Simulation summary

Ba6O5F (#12), As_O defect (site 2 of 3), 1 in 15 by r²SCAN → energy of substitution 3.77 eV
Heusler GaCo2Fe, In_Fe defect, 1 in 8 by PBEsol → energy of substitution 1.20 eV
tantalum tetratelluride (#15), Ag_Ta defect, 1 in 6 by r²SCAN (remark: doubtful) → energy of substitution 2.11 eV
barium indium oxide (#12), Mg_In defect, 1 in 8 by HSE06 → energy of substitution -0.41 eV
TaNb2SiC4 (P3m1), N substituting for C (next to 3 Nb and 1 Si), 1 in 16 by r²SCAN → energy of substitution -1.76 eV
molybdenum hemicarbide (#162), Ti_Mo defect, 1 in 18 by PET-MAD-S 1.6 (machine-learned potential) → energy of substitution -1.45 eV
SnNb2O6 (C2/c), V substituting for Nb, 1 in 8 by r²SCAN → energy of substitution 1.73 eV
hexagonal GST147 (#164), Pd_Ge defect, 1 in 4 by LDA (remark: doubtful: it includes the strain energy of another functional's geometry) → energy of substitution -0.07 eV